## Pd5Cu2Sb (space group C2/m, monoclinic), neutral palladium vacancy (next to 8 Pd and 4 Sb), periodic cell with 32 atoms
r2SCAN results
mean radial shift ⟨Δr⟩ of the defect's first neighbours (negative if inward): -0.043 Å
largest displacement magnitude among host-lattice atoms: 0.073 Å